Computed values

According to HSE06 (relaxed in HSE06) + transition-state theory with r2SCAN prefactors, H_i in a-InGaZnO4 (quench rate 3 K/ps) (remark: a learned potential made the glass; the activation energy is too high, to judge by measurements) has a standard deviation across samples of the Arrhenius activation energy of defect diffusion, charge state +1, 100 to 400 °C of 0.14 eV.